DFT results

Calculations on an O atom (bonded to 1 In, 1 Ga and 2 Zn; 3.56 Å from the defect) at an O vacancy (charge 0; the missing O was bonded to 1 In, 1 Ga and 2 Zn; nearest metals Ga at 1.8 Å, In at 2.3 Å, Zn at 2.5 Å, Zn at 2.5 Å and Zn at 3.2 Å) in InGaZnO4 with an amorphous structure with LAK on r2SCAN geometries (remark: such values missed their lab check; a learned potential made the glass) yield a ¹⁷O C_Q of -2.09 MHz.